First-principles data

## MgNiRh2N in P4/mmm
DFT-r2SCAN results
magnetic moment at the Rh site: 0.11 μB
magnetic moment at the N site: 0.04 μB

## Pt3Zn2Ga in Cmmm
DFT-r2SCAN results
C_abs/V of a small sphere in water (400–700 nm): 20 μm²/μm³
C_abs/V of a small sphere in water (700–1350 nm): 6.0 μm²/μm³

## Cs2PuBr4Cl2 in C2/m
r2SCAN+U results
V/N: 36.7 Å³ per atom

## Sr2Eu(BO3)2 in C2/m
DFT-r2SCAN results
closest B–O contact distance: 1.37 Å
closest Eu–O contact distance: 2.43 Å
closest Sr–O contact distance: 2.59 Å

## Ca2TaN3 in Cmce
DFT-r2SCAN results
V/N: 15.6 Å³ per atom

## α-triphosphorus pentanitride in C2/c
DFT-r2SCAN results
P 3p orbital occupancy per atom: 1.4
centre of gravity of the occupied P 3p states with respect to the top of the valence band: -7.23 eV
N 2p orbital occupancy per atom: 4.3
centre of gravity of the occupied N 2p states with respect to the top of the valence band: -4.07 eV

## YCu8Zn3 in P3m1
DFT-r2SCAN results
Drude plasma energy ħΩ_p: 4.26 eV
Fermi-surface rms average of vF: 5.02 ×10⁵ m/s
ρλ: 15.9 ×10⁻¹⁶ Ω m²
lowest Drude plasma frequency: 3.41 eV
maximum Drude plasma frequency: 4.62 eV
figure of merit ρλ along the optimal transport axis: 14.0 ×10⁻¹⁶ Ω m²

## CsPuGeS3 in P21/m
r2SCAN+rVV10 results
Pu-site μ_spin magnitude (incl. SOC): 4.51 μB
net μ_spin (SOC): 4.84 μB per formula unit